When Ca2NiCoSi4O12 in C2, No. 5 (at T = 600 K) is calculated with r2SCAN+U, the frequency below which heat is carried in 100 nm grains (50%) is 112 cm-1 and the frequency below which heat is carried in 100 nm grains (90%) is 456 cm-1.
When SrLaAgS3 in P2_1/m, No. 11 is calculated with r2SCAN+rVV10 (remark: without LO-TO splitting), the highest zone-center phonon frequency is 299 cm⁻¹.
When free carriers (electrons) in orpiment (arsenic trisulfide) is calculated with r2SCAN + SOC, the Seebeck coefficient at 600 K (doping 1e+18 per cm³) is -714 μV/K, the Seebeck coefficient at 600 K (doping 1e+19 per cm³) is -515 μV/K, the Seebeck coefficient at 600 K (doping 1e+20 per cm³) is -318 μV/K and the Seebeck coefficient at 600 K (doping 1e+21 per cm³) is -126 μV/K.
We ran r2SCAN meta-GGA on SrNbF7 in P2_1/m, No. 11 (at T = 300 K) and found that its cubic forces at classical thermal displacements percent of harmonic is 16, its four phonon percent of heat carrying phonons scattering is 24 and its tunnelling percent of conductivity is 32.
When cesium cyclopentadienide (C5H5Cs) in Pnma, No. 62 is calculated with r2SCAN and r2SCAN+rVV10, the electronic permittivity is 2.85, the ionic permittivity is 1.27, the refractive index is 1.69, the birefringence is 0.044, the reflectance below the gap is 0.066 and the electronic polarisability is 12.2 Å³ per formula unit.
We ran r2SCAN meta-GGA on AgAsTeO6 in P-31c and found that its energy above hull is 0.0 meV/atom, its cohesive energy is 3.77 eV/atom, its density is 5.82 g/cm³ and its formation energy with spin-orbit coupling is -0.980 eV/atom.
We ran r2SCAN meta-GGA on K2ZnSb(SH)S3 in P-1, No. 2 and found that its energy above hull is 0.0 meV/atom, its cohesive energy is 3.13 eV/atom, its density is 2.94 g/cm³ and its formation energy with spin-orbit coupling is -0.916 eV/atom.
When magnesium ferrite (MgFe2O4) in Cmcm, No. 63 is calculated with r2SCAN+U (remark: without LO-TO splitting), the highest zone-center phonon frequency is 678 cm⁻¹.